Within PBEsol, Pd8In2As (P4/mmm, No. 123) is found to have a ρ_ph(300 K) along the most conductive axis of 10.37 uOhm cm, an electrical resistivity anisotropy ratio (max/min) of 1.59, a phonon-limited electrical resistivity at 77 K from the Ziman formula of 2.18 uOhm cm, a phonon-limited TCR at 300 K of 0.352 % per K, a Drude transport lifetime τ_tr at T = 300 K of 28.6 fs and a ħω_p (PBEsol) of 3.80 eV.
Within r²SCAN, CeGeSi (I41md) is found to have an enthalpy of formation of -0.64 eV/atom.
A (310) slab of Y5AuTe4 (I4/m, No. 87) was studied in r²SCAN, where its specific surface energy equals 0.60 J/m2.
Within HSE06, HfW2O8 (P-3m1, No. 164) is found to have an enthalpy of formation of -2.53 eV/atom.